Task: estimate the HSE06 result for Pt_Hf in hafnium silicate (HfSiO4) [I4_1/amd] (atoms exchanged with reservoirs of the pure elements) (remark: a hybrid suits this metal reservoir poorly; not checked against measurements).
Answer: energy of formation for net charge -2 with the electron chemical potential at the VBM 19.81 eV and energy of formation for net charge -4 with the electron chemical potential at the VBM 31.19 eV

Task: estimate the r2SCAN with HSE06 band edges result for Cl on As's site in Ga7AlAs8 [F-43m] (an ordered alloy, on the 16e site with 4 Ga neighbours at a mean 2.46 Å, in the growth that favours it most, with chemical potentials relative to the elements of -2.26 eV for Cl and -0.9 eV for As) (remark: not checked against measurements).
Answer: energy of formation for net charge +2 with the electron chemical potential at the VBM 0.72 eV, energy of formation for net charge 0 with the electron chemical potential at the VBM 2.90 eV and formation energy for EF in the middle of the band gap 2.21 eV

Task: estimate the r2SCAN with HSE06 band edges result for Rh_Ga in 3C-gallium phosphide (dopant-favourable growth limit, (Δμ_Rh, Δμ_Ga) = (-1.01, -0.45) eV with respect to the elements) (remark: not checked against measurements).
Answer: energy of formation for net charge +2 with the electron chemical potential at the VBM 1.52 eV, energy of formation for net charge +1 with the electron chemical potential at the VBM 1.60 eV, energy of formation for net charge 0 with the electron chemical potential at the VBM 2.13 eV, energy of formation for net charge -1 with the electron chemical potential at the VBM 3.41 eV, energy of formation for net charge -2 with the electron chemical potential at the VBM 5.07 eV and energy of formation for net charge -3 with the electron chemical potential at the VBM 7.56 eV

Q: What does r2SCAN with HSE06 band edges give for Mo on Zr's site in PbZrO3 [Pbam] (in the growth that favours it most, with chemical potentials relative to the elements of -1.9 eV for Mo and -6.26 eV for Zr) (remark: not checked against measurements)?
A: The energy of formation for net charge -4 with the electron chemical potential at the VBM is 15.01 eV and the formation energy for EF in the middle of the band gap is 0.10 eV.

Task: estimate the r2SCAN with HSE06 band edges result for Br_O in trigonal lithium niobate (dopant-favourable growth limit, (Δμ_Br, Δμ_O) = (-1.47, -3.56) eV with respect to the elements) (remark: not checked against measurements).
Answer: energy of formation for net charge +4 with the electron chemical potential at the VBM -5.29 eV, energy of formation for net charge +3 with the electron chemical potential at the VBM -4.07 eV, energy of formation for net charge +2 with the electron chemical potential at the VBM -2.34 eV, energy of formation for net charge +1 with the electron chemical potential at the VBM -1.14 eV and formation energy for EF in the middle of the band gap 1.37 eV

Task: estimate the HSE06 result for F_i in 2H-tungsten disulfide (atoms exchanged with reservoirs of the pure elements) (remark: a lower state may be missing; not checked against measurements).
Answer: energy of formation for net charge -1 with the electron chemical potential at the VBM 0.12 eV

Q: What does r2SCAN+rVV10 with HSE06 band edges give for Ar_i in rocksalt lead sulfide (under the most favourable growth conditions for the dopant, Δμ_Ar = 0 eV relative to the elemental phase) (remark: a lower state may be missing; not checked against measurements)?
A: The energy of formation for net charge 0 with the electron chemical potential at the VBM is 3.14 eV and the formation energy for EF in the middle of the band gap is 3.14 eV.

Q: What does r2SCAN+rVV10 with HSE06 band edges give for Hf on Ge's site in Ge4SeS3 [P-1] (an ordered alloy, on the 2i site with 3 S neighbours at a mean 2.44 Å, in the growth that favours it most, with chemical potentials relative to the elements of -4.21 eV for Hf and 0 eV for Ge) (remark: not checked against measurements)?
A: The energy of formation for net charge +2 with the electron chemical potential at the VBM is 1.27 eV, the energy of formation for net charge +1 with the electron chemical potential at the VBM is 2.10 eV, the energy of formation for net charge 0 with the electron chemical potential at the VBM is 3.57 eV and the formation energy for EF in the middle of the band gap is 2.89 eV.

Task: estimate the r2SCAN with HSE06 band edges result for Fe_Al in InAl7N8 (indium aluminum nitride) [Cm] (ordered alloy structure, 2a position with 4 bonds to N averaging 1.91 Å in the host, μ − μ(element) = -0.11 eV for Fe and -3.06 eV for Al) (remark: the defect may not keep this charge in a larger cell; an unsure finite-size correction; not checked against measurements).
Answer: energy of formation for net charge +3 with the electron chemical potential at the VBM -0.26 eV

Task: estimate the r2SCAN+rVV10 with HSE06 band edges result for Rh_Mo in 2H-molybdenum diselenide (dopant-favourable growth limit, (Δμ_Rh, Δμ_Mo) = (-0.5, -1.19) eV with respect to the elements) (remark: not checked against measurements).
Answer: energy of formation for net charge +1 with the electron chemical potential at the VBM 1.81 eV, energy of formation for net charge 0 with the electron chemical potential at the VBM 2.32 eV, energy of formation for net charge -1 with the electron chemical potential at the VBM 3.32 eV and formation energy for EF in the middle of the band gap 2.32 eV

Q: What does r2SCAN+rVV10 with HSE06 band edges give for interstitial Fe in ZnTe [F-43m] (in the growth that favours it most, with chemical potentials relative to the elements of 0 eV for Fe) (remark: a lower state may be missing; the guest may have taken a host atom's site; not checked against measurements)?
A: The energy of formation for net charge 0 with the electron chemical potential at the VBM is 2.84 eV and the energy of formation for net charge -1 with the electron chemical potential at the VBM is 4.80 eV.

Task: estimate the r2SCAN with HSE06 band edges result for Ag_La in hexagonal lanthanum oxide [P-3m1] (dopant-favourable growth limit, (Δμ_Ag, Δμ_La) = (0, -7.53) eV with respect to the elements) (remark: a lower state may be missing; not checked against measurements).
Answer: energy of formation for net charge -3 with the electron chemical potential at the VBM 10.74 eV and energy of formation for net charge -4 with the electron chemical potential at the VBM 14.81 eV

Q: What does r2SCAN+rVV10 with HSE06 band edges give for Zn_i in Ge4Se3S [P-1] (ordered phase of the alloy, optimal growth conditions for incorporation, Zn chemical potential -1.35 eV relative to its elemental reference) (remark: a lower state may be missing; not checked against measurements)?
A: The energy of formation for net charge +2 with the electron chemical potential at the VBM is 0.81 eV, the energy of formation for net charge +1 with the electron chemical potential at the VBM is 1.59 eV, the energy of formation for net charge 0 with the electron chemical potential at the VBM is 2.23 eV and the formation energy for EF in the middle of the band gap is 2.23 eV.

Task: estimate the r2SCAN with HSE06 band edges result for Pd_Zn in zinc orthostannate (Zn2SnO4) [P4_122] (Wyckoff 4a site with 6 O neighbours, mean distance 2.13 Å, under the most favourable growth conditions, Δμ_Pd = -0.08 eV and Δμ_Zn = -2.18 eV relative to the elemental phases) (remark: not checked against measurements).
Answer: energy of formation for net charge +2 with the electron chemical potential at the VBM -3.06 eV, energy of formation for net charge +1 with the electron chemical potential at the VBM -1.25 eV, energy of formation for net charge 0 with the electron chemical potential at the VBM 1.55 eV and formation energy for EF in the middle of the band gap 0.21 eV

Task: estimate the r2SCAN with HSE06 band edges result for Al_C in silicon carbodiimide nitride (Si2CN4) [Aea2] (μ_Al − μ_Al(elemental) = -3.26 eV, μ_C − μ_C(elemental) = 0 eV) (remark: the host itself is unstable; the chemical potentials are unsure; not converged with the cell's size; not checked against measurements).
Answer: energy of formation for net charge -2 with the electron chemical potential at the VBM 12.58 eV

Q: What does r2SCAN with HSE06 band edges give for Ir on Ta's site in Ta3N5 [Cmcm] (on the 8f site with 6 N neighbours at a mean 2.09 Å, with chemical potentials relative to the elements of -0.44 eV for Ir and -1.68 eV for Ta) (remark: not checked against measurements)?
A: The energy of formation for net charge +5 with the electron chemical potential at the VBM is 2.25 eV, the energy of formation for net charge +4 with the electron chemical potential at the VBM is 2.75 eV, the energy of formation for net charge +3 with the electron chemical potential at the VBM is 3.44 eV, the energy of formation for net charge +2 with the electron chemical potential at the VBM is 4.25 eV, the energy of formation for net charge +1 with the electron chemical potential at the VBM is 4.97 eV and the energy of formation for net charge 0 with the electron chemical potential at the VBM is 5.90 eV.

Q: What does r2SCAN+rVV10 with HSE06 band edges give for Sb_Mg in MgZnSe2 (magnesium zinc selenide) [P-4m2] (chemically ordered alloy, growth conditions giving the lowest formation energy, Δμ(Sb) = 0 eV, Δμ(Mg) = -2.46 eV with respect to elemental Sb and Mg) (remark: an unsure finite-size correction; not checked against measurements)?
A: The energy of formation for net charge +3 with the electron chemical potential at the VBM is -0.78 eV.

Q: What does r2SCAN+rVV10 with HSE06 band edges give for Co_Al in Al4Sb3As [P-43m] (chemically ordered alloy, growth conditions giving the lowest formation energy, Δμ(Co) = -0.6 eV, Δμ(Al) = -0.47 eV with respect to elemental Co and Al) (remark: not checked against measurements)?
A: The energy of formation for net charge +1 with the electron chemical potential at the VBM is 2.35 eV, the energy of formation for net charge -1 with the electron chemical potential at the VBM is 2.62 eV, the energy of formation for net charge -2 with the electron chemical potential at the VBM is 4.20 eV and the formation energy for EF in the middle of the band gap is 1.91 eV.

Task: estimate the r2SCAN with HSE06 band edges result for Hf_Al in GaAl3P4 (gallium aluminum phosphide) [P-43m] (chemically ordered alloy, growth conditions giving the lowest formation energy, Δμ(Hf) = -1.82 eV, Δμ(Al) = -0.44 eV with respect to elemental Hf and Al) (remark: the defect may not keep this charge in a larger cell; not checked against measurements).
Answer: energy of formation for net charge -1 with the electron chemical potential at the VBM 5.44 eV

Task: estimate the HSE06 result for Br_O in zeta-niobium pentoxide (4e site, 2 × Nb at avg. 1.93 Å, all Δμ = 0 vs. the pure elements) (remark: an unsure finite-size correction; not checked against measurements).
Answer: energy of formation for net charge +7 with the electron chemical potential at the VBM -7.19 eV

Q: What does r2SCAN with HSE06 band edges give for Ba on Zr's site in ZrSiO4 [I41/amd] (in the growth that favours it most, with chemical potentials relative to the elements of -5.82 eV for Ba and -9.04 eV for Zr) (remark: not checked against measurements)?
A: The energy of formation for net charge -2 with the electron chemical potential at the VBM is 9.96 eV and the formation energy for EF in the middle of the band gap is 3.51 eV.

Task: estimate the r2SCAN with HSE06 band edges result for Ag_Mg in MgZnO2 (magnesium zinc oxide) [Pmc2_1] (chemically ordered alloy, growth conditions giving the lowest formation energy, Δμ(Ag) = 0 eV, Δμ(Mg) = -4.85 eV with respect to elemental Ag and Mg) (remark: the host itself is unstable; the chemical potentials are unsure; not checked against measurements).
Answer: energy of formation for net charge +1 with the electron chemical potential at the VBM 0.81 eV, energy of formation for net charge 0 with the electron chemical potential at the VBM 1.89 eV, energy of formation for net charge -1 with the electron chemical potential at the VBM 3.87 eV and formation energy for EF in the middle of the band gap 1.89 eV

Q: What does r2SCAN+rVV10 with HSE06 band edges give for Cl_i in sphalerite-type cadmium telluride (under the most favourable growth conditions for the dopant, Δμ_Cl = -1.62 eV relative to the elemental phase) (remark: a lower state may be missing; not checked against measurements)?
A: The energy of formation for net charge +1 with the electron chemical potential at the VBM is 1.12 eV, the energy of formation for net charge 0 with the electron chemical potential at the VBM is 2.06 eV, the energy of formation for net charge -1 with the electron chemical potential at the VBM is 2.37 eV and the formation energy for EF in the middle of the band gap is 1.58 eV.

Q: What does r2SCAN+rVV10 with HSE06 band edges give for O_i in rocksalt lead selenide [Fm-3m] (under the most favourable growth conditions for the dopant, Δμ_O = -1.49 eV relative to the elemental phase) (remark: a lower state may be missing; not checked against measurements)?
A: The energy of formation for net charge 0 with the electron chemical potential at the VBM is 1.27 eV, the energy of formation for net charge -2 with the electron chemical potential at the VBM is 1.56 eV and the formation energy for EF in the middle of the band gap is 0.84 eV.

Task: estimate the r2SCAN with HSE06 band edges result for Er_Li in LiNbO3-type lithium tantalate (dopant-favourable growth limit, (Δμ_Er, Δμ_Li) = (-3.38, -1.27) eV with respect to the elements) (remark: the guest's 4f shell is frozen; not checked against measurements).
Answer: energy of formation for net charge +2 with the electron chemical potential at the VBM -7.47 eV and formation energy for EF in the middle of the band gap -2.03 eV

Task: estimate the HSE06 result for interstitial Cr in Aurivillius-phase SrBi2Ta2O9 [Cmc21] (with the pure elements as reservoirs) (remark: a lower state may be missing; a hybrid suits this metal reservoir poorly; not checked against measurements).
Answer: energy of formation for net charge +1 with the electron chemical potential at the VBM -2.30 eV

Q: What does r2SCAN with HSE06 band edges give for Ce on Ge's site in GeSi3 [P-4m2] (an ordered alloy, with chemical potentials relative to the elements of 0 eV for Ce and 0 eV for Ge) (remark: not converged with the cell's size; not checked against measurements)?
A: The energy of formation for net charge +1 with the electron chemical potential at the VBM is 1.99 eV, the energy of formation for net charge 0 with the electron chemical potential at the VBM is 2.46 eV, the energy of formation for net charge -1 with the electron chemical potential at the VBM is 3.02 eV, the energy of formation for net charge -2 with the electron chemical potential at the VBM is 4.52 eV and the formation energy for EF in the middle of the band gap is 2.45 eV.

Task: estimate the r2SCAN with HSE06 band edges result for Pb_Al in magnesium aluminate spinel [Fd-3m] (dopant-favourable growth limit, (Δμ_Pb, Δμ_Al) = (-1.39, -6.77) eV with respect to the elements) (remark: an unsure finite-size correction; not checked against measurements).
Answer: energy of formation for net charge -3 with the electron chemical potential at the VBM 22.04 eV

Q: What does HSE06 give for Au_i in PZT 50/50 (Pb2ZrTiO6) [R3m] (atoms exchanged with reservoirs of the pure elements) (remark: a lower state may be missing; an unsure finite-size correction; not checked against measurements)?
A: The energy of formation for net charge +5 with the electron chemical potential at the VBM is -2.19 eV.

Q: What does r2SCAN with HSE06 band edges give for interstitial Ar in beta-MoSi2 [P6222] (in the growth that favours it most, with chemical potentials relative to the elements of 0 eV for Ar) (remark: an unsure finite-size correction; a lower state may be missing; the defect may not keep this charge in a larger cell; not checked against measurements)?
A: The energy of formation for net charge -4 with the electron chemical potential at the VBM is 16.87 eV.

Task: estimate the r2SCAN with HSE06 band edges result for Ni_i in rhombohedral perovskite lanthanum aluminate (under the most favourable growth conditions for the dopant, Δμ_Ni = 0 eV relative to the elemental phase) (remark: a lower state may be missing; not checked against measurements).
Answer: energy of formation for net charge +2 with the electron chemical potential at the VBM -1.03 eV, energy of formation for net charge +1 with the electron chemical potential at the VBM 1.53 eV, energy of formation for net charge 0 with the electron chemical potential at the VBM 6.05 eV and formation energy for EF in the middle of the band gap 4.19 eV

Q: What does r2SCAN+rVV10 with HSE06 band edges give for Pd_i in Mg3CdTe4 (magnesium cadmium telluride) [P-43m] (ordered phase of the alloy, optimal growth conditions for incorporation, Pd chemical potential -0.35 eV relative to its elemental reference) (remark: a lower state may be missing; not checked against measurements)?
A: The energy of formation for net charge +2 with the electron chemical potential at the VBM is 0.56 eV, the energy of formation for net charge +1 with the electron chemical potential at the VBM is 0.50 eV, the energy of formation for net charge 0 with the electron chemical potential at the VBM is 1.07 eV, the energy of formation for net charge -1 with the electron chemical potential at the VBM is 4.00 eV, the energy of formation for net charge -2 with the electron chemical potential at the VBM is 6.92 eV and the formation energy for EF in the middle of the band gap is 1.07 eV.